HSE06 (our DFT code) gives oxygen on Be(0001) (remark: may be unconverged) a work function change at 1/4 ML of 0.46 eV.
HSE06 (VASP, on relaxed structures, arrangements: 3, mesh: 4, test path: True) predicts that B migration along the Si⁰-Si³⁺-O path at a rough Si(001)/SiO2 interface (entry 61, Si-Si bond length 2.32 Å, Si-O-Si angle 171°) has a net energy change on hopping of -0.119 eV and an E_mig of 0.936 eV.
r2SCAN (our DFT code, on a learned potential's structure) gives variant 2 of the Ru (10-14) GB with S replacing the host atom at the large-volume site a specific resistance γ_R of 0.6453 fΩ m².
LDA (SIESTA, unrelaxed, minimal basis) gives the (21-30) ruthenium grain boundary containing a substitutional carbon impurity at its spacious site a specific resistance γ_R of 0.5326 fΩ m².
PET-MAD (a learned potential, unrelaxed) predicts that a-Ti0.33(Si,Ge)0.67/Si0.5Ge0.5 interface model 1 with B_Ge in plane 2 (site 3, first shell of 1 Ge and 3 Si) has an energy of segregation from the bulk of 0.0694 eV.
r2SCAN (VASP, on a learned potential's structure, spin orbit: False) predicts that P hopping along Si²⁺-O-Sn(for Si³⁺) at a Si(110)/SiO2 interface, model A (across 30: Si-O-Si 151°) at +5.0% strain has an energy of formation relative to the atom in the silicon crystal of 3.34 eV and a net energy change on hopping of -1.11 eV.
PET-MAD (a learned potential) gives the Al hop along an interfacial Si(III)-O-Si(III) unit in Si(110)/SiO2 (structure E, site 21, θ(Si-O-Si) = 139°) an energy of formation relative to the atom in the silicon crystal of 2.34 eV and a net energy change on hopping of -0.279 eV.
r2SCAN gives Sb for Si in plane 2 (site 4, with 4 Si as neighbours) at a contact of amorphous Pt0.50Si0.50 on Si, sample 2 a volume increase due to the dopant of 10.0 Å³, an energy remaining after the dopant is removed of 0.00070 eV and an absolute value of the volume change that persists after the dopant is removed of 0.34 Å³.
PET-OMATPES (a learned potential) gives the Co Σ5(310) GB with S_i (site 1) + B_i (site 2) an energy of segregation per defect of -1.55 eV, a grain boundary formation energy of -1.09 J m⁻² and a grain boundary excess volume of 0.869 Å.
a tunnelling model on r2SCAN (our DFT code, unrelaxed) predicts that B for Si in plane 3 (site 1, with 4 Si as neighbours) at a contact of amorphous Ti0.50Si0.50 on Si, sample 16 has a log₁₀ of the contact resistance-area product in Ω·cm² of -9.29.
PET-MAD (a learned potential) predicts that the Ge hop at Si(110)/SiO2 (interface model A, path Si¹⁺-O-C with C replacing Si²⁺, across #10, Si-O-Si = 139°, strain ε = +3.0%) has a net energy change on hopping of -1.29 eV and an E_mig of 1.35 eV.
PET-MAD (a learned potential) predicts that boron migrating across site 27 along the Si²⁺-N-Ge bridge in +7.5%-strained Si(001)/SiO2 interface model B (bridging O replaced by N and Si⁴⁺ by Ge, Si-O-Si angle of 157°) has a net energy change on hopping of -0.0818 eV and an E_mig of 1.52 eV.
OrbMol (a learned potential, on PBE0 structures) gives AlCl insertion into H3Sn-NH2 a binding energy (BE) of the intermediate complex of 78.60 kJ/mol, an activation barrier for insertion of -19.29 kJ/mol and a product energy relative to separated reactants of -132.31 kJ/mol.
kinetic Monte Carlo on the mean of r2SCAN and BEEF-vdW predicts that oxygen on W(110), after 1000 L of O2 at 350 K has an O coverage of 1 ML.
LDA (SIESTA, on a learned potential's structure, single-ζ) predicts that a Ru (10-11) grain boundary with O at interstitial sites 1 and 2 in a 2-fold supercell has a specific resistance γ_R of 0.7424 fΩ m².
the mean of r2SCAN and BEEF-vdW predicts that atomic oxygen on the Tc monolayer supported on Ir/Mo(110) at a strain of -3% has an O adsorption energy at 1/4 ML coverage of -5.84 eV, an O adsorption energy (θ = 1/4 → 1/2 ML) of -3.05 eV, a differential O adsorption energy from 1/2 to 1 ML of -2.36 eV, a work function change at 1/4 ML of -0.027 eV, an O–surface stretching frequency at 1/4 ML of 487 cm^-1 and a layer inversion energy for the two outermost layers under adsorbed oxygen of 0.61 eV per atom.
PET-MAD (a learned potential) gives an oxygen adlayer on a Ni(ML)/Ni/Co(0001) stack subjected to +1.5% strain an O adsorption energy at 1/4 ML coverage of -3.60 eV, an O adsorption energy (θ = 1/4 → 1/2 ML) of -2.62 eV, a differential O adsorption energy from 1/2 to 1 ML of -0.855 eV and an O–surface stretching frequency at 1/4 ML of 542 cm^-1.
PET-MAD (a learned potential) gives a Σ17(410) boundary in copper whose interstice 1 is occupied by sulfur an energy of segregation per defect of -0.575 eV, a grain boundary formation energy of 0.607 J m⁻² and a grain boundary excess volume of 0.816 Å.
a tunnelling model on r2SCAN (VASP, relaxed) gives the As-doped a-Ti0.33Si0.67/Si contact (sample 4, dopant on Si site 3 in plane 2, with 4 Si neighbors) a log₁₀ of the contact resistance-area product in Ω·cm² of -9.43.
a tunnelling model on r2SCAN (VASP, relaxed, force limit: 0.01) predicts that substitutional Ga on Ge site 5 of plane 2, with 3 Ge and 1 Si nearest neighbors, in wide sample 9 of an amorphous Ti0.50(Si,Ge)0.50 contact to Si0.5Ge0.5 has a log₁₀ of the contact resistance-area product in Ω·cm² of -9.22.
r2SCAN (our DFT code, relaxing) predicts that a Σ5(310) grain boundary in copper with nitrogen segregated to interstitial site 1 has an energy of segregation per defect of -0.5 eV, a grain boundary formation energy of 0.565 J m⁻², a grain boundary excess volume of 0.466 Å and a specific resistance γ_R of 0.7813 fΩ m².
PET-MAD (a learned potential) gives a single Zn hop via Si⁰-Si²⁺-O (Si(001)/SiO2 interface, model A, entry #12, r(Si-Si) = 2.33 Å, θ(Si-O-Si) = 138°) a net energy change on hopping of 0.438 eV and an E_mig of 0.897 eV.
HSE06+SOC predicts that substitutional As on Ge site 12 (7 Ti neighbors) in the amorphous Ti0.50Ge0.50 contact film on Ge (sample 2) has an energy of segregation from the bulk of -1.63 eV and a change in n-type Schottky barrier height of 0.0141 eV.
PET-MAD (a learned potential) gives the Rh Σ19(331) grain boundary co-doped with H in interstitial position 2 and Cl on the roomy Rh site an energy of segregation per defect of -1.14 eV and a grain boundary excess volume of 1.33 Å.